Relaxed structures from a DFT study of these cases:
- a Si dangling bond (backed by three C) with added Cl near the interface of nitrided SiO2 on the polar faces of 4H-SiC
- a Si dangling bond (backed by three C) near the interface of nitrided SiO2 on the polar faces of 4H-SiC

They can include metastable forms and reference structures, such as a clean host or a free molecule. Learned potentials proposed many of the starting structures, and made any amorphous part.

A periodic cell (C83ClH2N13O62Si122, charge +2), relaxed in r2SCAN:
283
Lattice="11.0972 0 0 -0.4268 11.089 0 -0.4669 -0.38 26.8402" pbc="T T T"
C 7.982 0.706 0.538
C 2.022 2.06 0.706
C 6.334 6.513 0.741
C 3.277 7.279 0.669
C 0.213 7.94 0.664
C 10.126 2.941 0.786
N 5.001 1.379 0.919
C 1.212 5.055 0.857
N 8.375 8.789 0.883
N 5.403 9.572 0.86
N 2.448 10.255 0.938
N 10.54 10.973 0.892
N 7.09 3.609 0.965
N 4.187 4.283 0.969
N 9.244 5.826 1.002
Si 7.102 10.017 1.234
Si 1.572 0.332 1.344
Si 9.722 1.141 1.29
Si 6.678 1.903 1.335
Si 3.751 2.587 1.346
Si 5.026 7.865 1.264
Si 1.993 8.567 1.32
Si 10.044 9.297 1.278
Si 4.138 10.765 1.347
Si 0.759 3.328 1.411
Si 8.773 4.134 1.414
Si 5.835 4.774 1.423
Si 2.939 5.507 1.415
Si 8.048 7.08 1.391
Si -0.162 6.243 1.452
C 1.575 0.379 3.242
C 9.681 1.134 3.203
C 6.706 1.858 3.235
C 4.987 7.772 3.183
C 1.992 8.495 3.216
C 10.125 9.237 3.199
C 7.125 10.029 3.175
C 4.139 10.736 3.242
C 3.709 2.592 3.251
C 0.741 3.334 3.284
C 8.827 4.088 3.288
C 5.85 4.828 3.294
C 2.877 5.563 3.287
C -0.124 6.287 3.308
C 7.973 7.057 3.271
Si 6.695 8.303 3.848
Si 8.83 10.493 3.832
Si 6.272 0.145 3.867
Si 3.281 0.874 3.882
Si 0.293 1.608 3.873
Si 8.401 2.356 3.877
Si 5.42 3.091 3.888
Si 2.447 3.829 3.902
Si 10.541 4.561 3.909
Si 7.551 5.329 3.909
Si 4.577 6.064 3.893
Si 1.585 6.786 3.896
Si 9.685 7.539 3.894
Si 3.707 9.014 3.855
Si 0.715 9.747 3.863
C 8.832 10.479 5.742
C 6.272 0.138 5.773
C 3.286 0.873 5.78
C 0.296 1.606 5.769
C 8.408 2.351 5.774
C 5.428 3.093 5.781
C 2.444 3.834 5.789
C 10.544 4.569 5.793
C 7.553 5.324 5.794
C 4.576 6.064 5.784
C 1.583 6.791 5.79
C 9.683 7.537 5.784
C 6.689 8.283 5.761
C 3.707 9.004 5.764
C 0.723 9.735 5.764
Si 1.579 0.371 6.39
Si 9.688 1.108 6.383
Si 6.705 1.858 6.407
Si 3.725 2.599 6.403
Si 0.734 3.333 6.398
Si 8.831 4.082 6.397
Si 5.85 4.822 6.412
Si 2.874 5.56 6.405
Si -0.131 6.3 6.402
Si 7.975 7.046 6.409
Si 4.992 7.781 6.409
Si 2.005 8.511 6.415
Si 10.114 9.255 6.402
Si 7.126 9.996 6.396
Si 4.139 10.728 6.404
C 1.577 0.367 8.274
C 9.683 1.106 8.265
C 6.699 1.867 8.299
C 3.726 2.607 8.285
C 0.729 3.34 8.281
C 8.82 4.093 8.273
C 5.841 4.825 8.303
C 2.871 5.565 8.286
C -0.142 6.312 8.281
C 7.973 7.049 8.303
C 4.985 7.781 8.303
C 1.998 8.515 8.314
C 10.112 9.263 8.299
C 7.121 9.998 8.293
C 4.133 10.731 8.303
Si -0.122 -0.106 8.935
Si 7.982 0.63 8.93
Si 4.994 1.367 8.938
Si 2.031 2.08 8.888
Si 10.089 2.838 8.863
Si 7.128 3.595 8.934
Si 4.142 4.329 8.947
Si 1.161 5.096 8.888
Si 9.263 5.807 8.933
Si 6.269 6.546 8.942
Si 8.408 8.771 8.939
Si 5.416 9.496 8.943
Si 3.282 7.279 8.952
Si 0.287 8.022 8.951
Si 2.426 10.236 8.954
C 2.038 2.071 10.75
C 10.076 2.842 10.711
C 1.155 5.114 10.748
C -0.118 -0.093 10.839
C 7.979 0.641 10.825
C 4.984 1.374 10.83
C 7.13 3.606 10.827
C 9.261 5.81 10.837
C 6.265 6.552 10.836
C 8.405 8.785 10.832
C 5.404 9.491 10.84
C 4.139 4.336 10.854
C 3.266 7.276 10.854
C 0.268 8.023 10.857
C 2.414 10.236 10.863
Si 0.716 3.347 11.157
Si 9.697 1.155 11.444
Si 8.853 4.074 11.447
Si 1.577 0.402 11.517
Si 6.688 1.886 11.45
Si 3.693 2.611 11.475
Si 5.854 4.832 11.492
Si 2.83 5.549 11.499
Si -0.134 6.285 11.502
Si 7.975 7.059 11.452
Si 4.966 7.759 11.49
Si 1.968 8.504 11.495
Si 10.105 9.289 11.49
Si 7.107 10.012 11.458
Si 4.128 10.738 11.471
C 0.732 3.328 12.879
C 9.718 1.178 13.335
C 6.678 1.895 13.312
C 7.98 7.072 13.325
C 7.101 10.018 13.341
C 3.683 2.619 13.375
C 8.898 4.054 13.356
C 5.9 4.84 13.401
C 2.816 5.509 13.428
C -0.134 6.254 13.447
C 4.95 7.728 13.4
C 1.955 8.49 13.37
C 10.102 9.315 13.395
C 4.131 10.723 13.355
C 1.585 0.419 13.498
Si 0.348 1.845 13.914
Si 8.397 2.369 13.945
Si 2.202 3.744 13.907
Si -0.381 4.389 13.921
Si 6.664 8.284 13.944
Si 3.665 8.998 13.938
Si 6.244 0.177 13.967
Si 3.324 0.898 14.027
Si 5.413 3.139 14.014
Si 7.657 5.335 13.951
Si 9.668 7.59 13.988
Si 8.797 10.565 13.962
Si 4.538 5.968 14.076
Si 1.559 6.744 14.104
Si 0.705 9.748 14.095
C 0.726 3.302 15.205
O 3.452 8.98 15.55
O 3.633 0.982 15.643
O 8.388 2.206 15.579
O 7.984 5.428 15.552
O 8.559 10.767 15.586
N 6.298 0.444 15.695
O 4.519 5.669 15.703
N 9.52 7.754 15.692
N 5.367 3.117 15.763
N 0.72 9.433 15.832
N 1.644 6.809 15.869
Cl 6.477 8.349 15.978
Si 7.92 0.769 16.22
Si 5.051 1.48 16.317
H 0.709 3.276 16.293
Si 2.124 8.455 16.32
Si 9.014 6.29 16.463
O 10.401 5.428 16.686
Si -0.629 8.769 16.727
Si 5.004 4.505 16.759
Si 0.634 6.252 17.195
O 6.133 5.176 17.713
O 0.045 7.68 17.736
O 7.907 0.863 17.795
O 3.911 3.935 17.848
O 8.29 6.686 17.818
O 2.599 8.441 17.836
O 9.739 9.675 17.846
O 4.907 1.527 17.928
O 1.184 5.65 18.613
Si 6.91 6.308 18.568
O 0.314 0.617 18.817
Si 3.999 2.598 18.782
O 6.012 7.642 18.757
O 2.523 1.988 18.997
Si 10.022 10.461 19.233
Si 7.632 0.379 19.31
Si 2.49 8.849 19.387
O 6.056 10.316 19.358
O 2.112 10.419 19.419
Si 1.737 0.729 19.593
O 9.028 -0.223 19.813
Si 5.563 8.812 19.784
O 7.448 5.744 19.972
Si 0.703 6.362 20.037
O 3.971 8.743 20.006
O 10.165 6.194 20.133
O 1.447 7.824 20.102
O 7.418 1.732 20.163
O 4.647 2.826 20.233
O -0.368 9.785 20.564
Si 8.832 5.498 20.78
O 8.964 3.875 20.916
O 1.401 0.855 21.187
O 6.228 8.422 21.196
Si 7.939 2.698 21.371
O 1.224 5.63 21.391
Si 5.145 2.615 21.753
Si 0.211 10.649 21.836
O 6.568 3.372 21.938
O 5.432 1.063 22.153
O 8.595 6.154 22.233
O 7.589 10.418 22.172
O 8.671 1.818 22.522
Si 6.606 9.2 22.54
O 10.53 -0.001 22.795
O 4 3.119 22.765
O 1.274 9.885 22.798
Si 8.979 0.307 23.01
Si 1.317 5.771 22.99
O 5.309 9.806 23.285
O 2.373 6.914 23.435
Si 5.274 0.238 23.535
Si 7.741 6.618 23.5
O 7.345 8.17 23.5
O 1.842 4.37 23.572
O 6.408 5.708 23.666
O -0.074 6.134 23.726
O 3.715 0.224 23.881
Si 3.198 3.656 24.045
Si 2.036 10.349 24.155
O 8.622 0.004 24.583
O 4.597 7.314 24.732
O 6.13 0.882 24.778
O 4.209 4.677 24.799
Si 5.307 5.855 24.823
O 8.648 6.529 24.822
Si 3.001 7.527 24.776
O 2.569 9.052 24.945
O 1.503 0.119 25.129
O 2.659 2.528 25.079
Si 10.14 6.045 25.072
O -0.053 2.153 25.198
O 8.265 2.376 25.344
Si 7.595 0.873 25.494
O 10.001 4.47 25.462
Si 1.425 1.646 25.662
Si 9.736 2.909 25.799
O 2.52 6.695 26.116
O -0.271 7.153 26.11
O 6.147 5.859 26.208
H 0.792 4.677 26.607

A periodic cell (C83ClH2N13O62Si122, charge +1, net moment 1 μB), relaxed in r2SCAN:
283
Lattice="11.0972 0 0 -0.4268 11.089 0 -0.4669 -0.38 26.8402" pbc="T T T"
C 7.983 0.704 0.542
C 2.024 2.059 0.71
C 6.339 6.514 0.748
C 3.283 7.286 0.685
C 0.208 7.946 0.676
C 10.128 2.939 0.791
N 5.003 1.378 0.921
C 1.214 5.057 0.861
N 8.373 8.787 0.884
N 5.403 9.568 0.863
N 2.448 10.251 0.939
N 10.541 10.972 0.894
N 7.092 3.608 0.968
N 4.19 4.284 0.971
N 9.247 5.824 1.004
Si 7.102 10.011 1.243
Si 9.725 1.137 1.298
Si 6.679 1.902 1.342
Si 5.026 7.856 1.269
Si 1.992 8.555 1.323
Si 10.044 9.291 1.284
Si 1.574 0.326 1.351
Si 3.754 2.588 1.352
Si 0.762 3.33 1.417
Si 8.775 4.135 1.42
Si 5.839 4.776 1.427
Si 2.942 5.513 1.419
Si 8.048 7.077 1.395
Si 4.137 10.76 1.352
Si -0.16 6.248 1.457
C 1.575 0.379 3.245
C 9.681 1.134 3.208
C 6.706 1.857 3.238
C 4.99 7.773 3.19
C 1.99 8.497 3.223
C 10.123 9.239 3.203
C 7.125 10.03 3.179
C 4.139 10.734 3.244
C 3.709 2.592 3.254
C 0.742 3.334 3.287
C 8.828 4.088 3.292
C 5.852 4.829 3.297
C 2.878 5.564 3.29
C -0.123 6.288 3.312
C 7.976 7.058 3.274
Si 8.833 10.489 3.836
Si 6.272 0.142 3.87
Si 3.283 0.871 3.884
Si 0.295 1.607 3.876
Si 8.403 2.355 3.881
Si 5.421 3.091 3.891
Si 2.449 3.829 3.905
Si 10.543 4.562 3.913
Si 7.553 5.329 3.913
Si 4.579 6.064 3.896
Si 1.587 6.787 3.9
Si 9.686 7.54 3.897
Si 6.695 8.3 3.851
Si 3.706 9.009 3.856
Si 0.717 9.742 3.865
C 8.832 10.48 5.747
C 6.272 0.139 5.775
C 3.286 0.874 5.782
C 0.296 1.608 5.772
C 8.408 2.352 5.778
C 5.428 3.094 5.783
C 2.443 3.835 5.791
C 10.544 4.57 5.796
C 7.553 5.325 5.797
C 4.576 6.064 5.787
C 1.583 6.792 5.793
C 9.684 7.538 5.787
C 6.69 8.283 5.764
C 3.707 9.005 5.767
C 0.722 9.737 5.767
Si 1.578 0.371 6.391
Si 9.687 1.109 6.386
Si 6.704 1.86 6.408
Si 3.724 2.6 6.404
Si 0.733 3.335 6.4
Si 8.831 4.084 6.4
Si 5.849 4.824 6.413
Si 2.873 5.562 6.407
Si -0.131 6.303 6.404
Si 7.975 7.049 6.41
Si 4.991 7.783 6.41
Si 2.004 8.513 6.415
Si 10.113 9.258 6.404
Si 7.125 9.998 6.398
Si 4.138 10.729 6.404
C 1.577 0.368 8.275
C 9.683 1.108 8.268
C 6.699 1.867 8.3
C 3.726 2.608 8.286
C 0.73 3.34 8.283
C 8.821 4.094 8.276
C 5.841 4.826 8.305
C 2.871 5.565 8.288
C -0.141 6.313 8.284
C 7.974 7.049 8.306
C 4.985 7.781 8.304
C 1.998 8.516 8.315
C 10.112 9.264 8.301
C 7.121 9.998 8.295
C 4.132 10.732 8.304
Si -0.122 -0.104 8.934
Si 7.981 0.632 8.93
Si 4.993 1.369 8.937
Si 2.03 2.081 8.887
Si 10.089 2.84 8.864
Si 7.126 3.596 8.934
Si 4.141 4.33 8.946
Si 1.159 5.098 8.888
Si 9.262 5.809 8.933
Si 6.268 6.549 8.942
Si 8.407 8.774 8.938
Si 5.415 9.498 8.942
Si 3.281 7.281 8.951
Si 0.286 8.024 8.95
Si 2.425 10.238 8.952
C 2.037 2.073 10.748
C 10.077 2.843 10.712
C 1.155 5.114 10.749
C -0.118 -0.092 10.84
C 7.98 0.642 10.826
C 4.984 1.374 10.831
C 7.13 3.606 10.828
C 9.261 5.81 10.838
C 6.266 6.552 10.838
C 8.405 8.785 10.834
C 5.405 9.492 10.841
C 4.139 4.336 10.855
C 3.266 7.276 10.855
C 0.268 8.024 10.857
C 2.415 10.236 10.863
Si 0.72 3.344 11.155
Si 9.699 1.154 11.441
Si 6.689 1.884 11.447
Si 8.855 4.073 11.444
Si 7.976 7.058 11.449
Si 1.579 0.402 11.511
Si 3.694 2.609 11.47
Si 5.855 4.831 11.488
Si 2.832 5.549 11.495
Si -0.131 6.285 11.498
Si 4.968 7.759 11.486
Si 1.97 8.504 11.492
Si 10.107 9.288 11.486
Si 7.109 10.011 11.454
Si 4.129 10.737 11.467
C 0.728 3.332 12.879
C 9.717 1.179 13.335
C 6.677 1.895 13.311
C 7.98 7.072 13.325
C 7.101 10.019 13.341
C 3.681 2.619 13.374
C 8.895 4.057 13.356
C 5.898 4.84 13.401
C 2.815 5.511 13.428
C -0.135 6.258 13.447
C 4.949 7.73 13.4
C 1.954 8.493 13.37
C 10.101 9.316 13.395
C 4.129 10.723 13.354
C 1.584 0.421 13.498
Si 0.349 1.846 13.908
Si 8.398 2.369 13.938
Si 2.203 3.744 13.9
Si -0.381 4.389 13.914
Si 7.657 5.335 13.946
Si 6.665 8.284 13.937
Si 3.666 8.998 13.933
Si 6.244 0.176 13.959
Si 3.325 0.897 14.021
Si 5.413 3.137 14.005
Si 9.669 7.589 13.981
Si 8.798 10.565 13.956
Si 4.539 5.968 14.069
Si 1.56 6.744 14.097
Si 0.705 9.75 14.088
C 0.727 3.302 15.202
O 3.452 8.981 15.548
O 3.632 0.981 15.641
O 8.386 2.207 15.576
O 7.984 5.428 15.551
O 8.56 10.766 15.584
N 6.298 0.442 15.692
O 4.52 5.671 15.702
N 9.523 7.753 15.69
N 5.367 3.115 15.759
N 0.719 9.438 15.831
N 1.643 6.811 15.869
Cl 6.48 8.35 15.976
Si 7.919 0.769 16.211
Si 5.051 1.479 16.309
H 0.711 3.277 16.29
Si 2.123 8.458 16.313
Si 9.014 6.291 16.458
Si 5.004 4.503 16.75
O 10.399 5.429 16.695
Si -0.628 8.77 16.721
Si 0.634 6.257 17.192
O 6.132 5.171 17.711
O 0.045 7.683 17.737
O 7.908 0.861 17.789
O 3.913 3.936 17.847
O 8.29 6.686 17.816
O 2.595 8.45 17.833
O 9.736 9.672 17.845
O 4.908 1.525 17.923
O 1.184 5.655 18.614
Si 6.91 6.305 18.561
O 0.32 0.612 18.808
Si 4.002 2.597 18.776
O 6.011 7.637 18.756
O 2.525 1.989 18.995
Si 10.024 10.46 19.227
Si 7.634 0.379 19.302
Si 2.49 8.85 19.383
O 6.062 10.312 19.356
O 2.118 10.422 19.431
Si 1.738 0.73 19.59
O 9.033 -0.212 19.81
Si 5.565 8.81 19.781
O 7.447 5.741 19.966
Si 0.702 6.366 20.036
O 3.972 8.742 20.001
O 10.162 6.195 20.132
O 1.448 7.828 20.102
O 7.415 1.732 20.157
O 4.646 2.821 20.23
O -0.368 9.789 20.563
Si 8.829 5.497 20.777
O 8.962 3.872 20.912
O 1.392 0.863 21.182
O 6.227 8.42 21.194
Si 7.935 2.696 21.366
O 1.218 5.636 21.393
Si 5.143 2.614 21.752
Si 0.209 10.655 21.835
O 6.566 3.373 21.932
O 5.438 1.064 22.154
O 8.587 6.15 22.229
O 7.594 10.411 22.168
O 8.665 1.814 22.517
Si 6.607 9.196 22.54
O 10.528 0.002 22.794
O 3.996 3.116 22.761
O 1.276 9.893 22.793
Si 8.976 0.304 23.011
Si 1.309 5.773 22.995
O 5.312 9.808 23.282
O 2.363 6.915 23.439
Si 5.278 0.239 23.537
Si 7.737 6.61 23.501
O 7.345 8.164 23.496
O 1.839 4.368 23.562
O 6.402 5.704 23.663
O -0.085 6.127 23.727
O 3.717 0.227 23.874
Si 3.194 3.656 24.043
Si 2.039 10.351 24.154
O 8.617 -0.002 24.581
O 4.596 7.314 24.712
O 6.133 0.881 24.779
O 4.206 4.675 24.791
Si 5.303 5.856 24.826
O 8.642 6.517 24.819
Si 2.998 7.522 24.784
O 2.576 9.054 24.936
O 1.506 0.121 25.125
O 2.656 2.527 25.074
Si 10.137 6.044 25.083
O -0.053 2.149 25.201
O 8.27 2.368 25.344
Si 7.596 0.868 25.504
O 9.999 4.464 25.461
Si 1.425 1.645 25.669
Si 9.737 2.907 25.808
O 2.523 6.697 26.116
O -0.28 7.145 26.113
O 6.141 5.857 26.206
H 0.793 4.682 26.611
